DFT results

According to AM05, tetragonal Sc4ZrTaCo6 [I4/mmm] has an electronic density of states near the Fermi level (within about 0.4 eV) of 0.807 states/eV per atom, a spin polarization around the Fermi energy of 6.40 % and a maximum atom-resolved spin moment of 0.609 Bohr magnetons.
According to PBEsol, orthorhombic PbGa2Se2Te2 [Cccm] has a harmonic average of the effective mass of holes over crystal directions of 0.458 m_e, a GH of 12.98 GPa, a Young's modulus (Voigt–Reuss–Hill average) of 34.52 GPa, an isotropic Poisson ratio (VRH) of 0.330 and an aggregate compressional wave velocity VP of 2.843 km/s.
At the PBEsol level, tetragonal TiAu2 [I4/mmm] shows an electronic density of states near the Fermi level (within about 0.2 eV) of 0.618 states/eV per atom, a Fermi-surface average of vF of 2.044 10⁵ m/s, a spin polarization around the Fermi energy of 30.73 % and a maximum atom-resolved spin moment of 0.227 Bohr magnetons.
According to PBEsol, tetragonal MnFePtNi5 [P4/mmm] has an electronic density of states near the Fermi level (within about 0.2 eV) of 0.793 states/eV per atom, a spin polarization around the Fermi energy of -33.37 % and a maximum atom-resolved spin moment of 3.271 Bohr magnetons.
At the r2SCAN+SOC level, orthorhombic Ta5V3N8 [Amm2] shows an electronic density of states near the Fermi level (within about 0.4 eV) of 0.229 states/eV per atom.
According to WC, orthorhombic Cu2CdGeS4 [Aem2] has a harmonic average of the effective mass of holes over crystal directions of 0.278 m_e.
At the r2SCAN level, trigonal ordered Ga0.5Sc0.5N [P-3m1] shows a conduction-band effective mass of 0.25 m_e.
According to r2SCAN, MnFe2Co [I4/mmm] has a net magnetic moment μ of 2.55 μB/atom.
At the r2SCAN level, cubic TaIr2 [Fd-3m] shows a volume of 15.9 Å^3/atom.
At the r2SCAN level, tetragonal Ba2Ag4InGe3 [P-4m2] shows a theoretical density of 7.208 g/cm³, a mean nearest-neighbour distance of 2.860 Å, a lattice constant a of 4.621 Å, a cell length c of 11.21 Å and a mean first-shell distance ⟨R⟩ for the Ge site of 2.716 Å.
At the PBEsol level, rhombohedral Ni3ZnO7 [R-3] shows a volume of 10.0 Å^3/atom.
At the PET-MAD-S 1.6 (machine-learned potential) level, monoclinic ordered Ta0.5Nb0.5C [Pm] shows a transverse acoustic velocity vT in polycrystalline form of 3.397 km/s and a θD from elastic constants of 502.8 K.
At the PBEsol level, hexagonal Ir10CuPd [P-6m2] (using the Co10CuPd cell parameters) shows a mean nearest-neighbour distance of 2.460 Å and a mean Ir-site bond distance (CN = 12) of 2.493 Å.
At the HSE06 level, tetragonal NiAuCuIn [P4_222] (remark: doubtful: it includes the strain energy of another functional's geometry) shows a relative energy vs. F-43m ordering of -1.309 meV/atom.
At the mBEEF level, monoclinic Mo4Mn5CrCo2 [C2/m] (remark: doubtful: it includes the strain energy of another functional's geometry) shows an E_f of 0.21 eV per atom.
According to PBEsol, trigonal Hf4Si2CP [P-3m1] has a min. optical phonon freq. at Γ (imag. as negative) of 66.75 cm-1.
According to TPSS, orthorhombic Al4BPAs4 [Imm2] (using the Ga4BPAs4 cell parameters) has a computed lowest direct bandgap of 0.751 eV.
At the r2SCAN level, rhombohedral PbHg3Te4 [R3m] (remark: doubtful: the gap is so narrow that the bands may be inverted) shows a harmonic average of the effective mass of holes over crystal directions of 0.151 m_e.
At the r2SCANh level, YLu2NbO7 [Cmcm] shows a computed energy band gap of 4.01 eV.
At the r2SCAN level, Li3MgRu4Zn4 [Cm] shows an electronic density of states near the Fermi level (within about 0.4 eV) of 0.449 states/eV per atom, a GH of 36.37 GPa, a Young's modulus (Voigt–Reuss–Hill average) of 99.28 GPa, an isotropic Poisson ratio (VRH) of 0.365, an aggregate compressional wave velocity VP of 4.841 km/s and a transverse acoustic velocity vT in polycrystalline form of 2.232 km/s.
At the r2SCAN level, Ag2Al3 [I4/mmm] (on the lattice of Ru2Al3) shows an electronic density of states near the Fermi level (within about 0.2 eV) of 0.378 states/eV per atom.
At the AM05 level, rhombohedral Zr2BiAs [R-3m] shows a volume of 22.9 Å^3/atom.
According to HLE16, KMnVF6 [P312] (-3% biaxial strain in the (0001) plane, other dimensions held) has a maximum atom-resolved spin moment of 4.726 Bohr magnetons.
At the PBEsol level, orthorhombic ordered NaIn0.5Ga0.5Te2 [Amm2] shows an E_f of -0.48 eV per atom.